Simulation summary

## TaSnSe$_{4}$ (space group P$\bar{3}$m1)
DFT (r2SCAN) results
density of states within about 0.2 eV of the Fermi level: 0.330 states/eV per atom

## HfTiGe$_{2}$Si$_{2}$ (space group F222), biaxial ε$_{∥}$ = -2.4%, (001) plane
DFT (r2SCAN) results
computed band gap: 0.00 eV

## Ge5SSeTe3 (space group No. 107)
DFT (LDA) results
formation energy: -0.18 eV/atom

## HfZrTi$_{4}$N$_{6}$ (space group C2/m)
PET-OMat-S (machine-learned potential) results
volume: 10.5 Å³/atom

## α-CsCl (space group Pm-3m), -0.75% biaxial strain in the (110) plane
DFT-PBE results
lowest optical phonon at the zone centre (negative if imaginary): 74.06 cm⁻¹
mean electronic relative permittivity: 2.755
experiment: unstrained CsCl (Pm-3m): electronic permittivity = 2.6 (table mostly at 300 K)

## PbSiGe$_{2}$ (space group F$\bar{4}$3m)
DFT-PBE results
longitudinal speed of sound in a polycrystal: 3.814 km/s
transverse speed of sound in a polycrystal: 2.209 km/s
elastic Debye temperature: 242.3 K

## InGaSSe (space group P$\bar{6}$m2), -1% [0001] uniaxial strain
SevenNet-0+D3(BJ) (machine-learned potential) results
remark: without LO-TO splitting
highest zone-center phonon: 278 cm-1

## Ir$_{3}$Co$_{2}$Al$_{5}$ (space group C2/m)
PET-OMat-S (machine-learned potential) results
volume: 13.0 Å³/atom